DFT results

Calculations on Y8CO4N3 (space group R-3m) with r2SCAN yield a mean Bader basin volume V_Bader of Y of 13.6 Å^3, a mean Bader basin volume V_Bader of C of 17.9 Å^3, a mean Bader basin volume V_Bader of O of 14.3 Å^3 and a mean Bader basin volume V_Bader of N of 15.8 Å^3.